## Hf5N2 in C2/c, #15, cobalt interstitial (Co_i)
DFT (PBEsol) results
binding energy of one added Co atom: -1.18 eV
volume that one added Co atom takes up: 12.4 Å³
change of the cell's net moment with one Co atom added: 0.00 μB

## Cd4ZnO5 in R3m, #160, cobalt interstitial (Co_i)
r2SCAN meta-GGA results
remark: may include the filling of a band, with the framework broken
binding energy of one added Co atom: -0.49 eV

## TaV2C2 in R-3m, interstitial Co
r2SCAN meta-GGA results
binding energy of one added Co atom: -1.94 eV
volume that one added Co atom takes up: 10.6 Å³
change of the cell's net moment with one Co atom added: 0.00 μB

## Zn3N2 in Ia-3, interstitial Co
r2SCAN meta-GGA results
remark: may include the filling of a band, with the framework broken
binding energy of one added Co atom: -2.75 eV

## Nb3AlC2 in P6_3/mmc, #194, cobalt interstitial (Co_i)
DFT-LDA results
binding energy of one added Co atom: -0.48 eV
volume that one added Co atom takes up: 6.3 Å³
change of the cell's net moment with one Co atom added: 0.00 μB

## Mg2Sn2As3P in C2, #5, cobalt interstitial (Co_i)
r2SCAN+rVV10 results
binding energy of one added Co atom: -1.93 eV
volume that one added Co atom takes up: 6.7 Å³
change of the cell's net moment with one Co atom added: 1 μB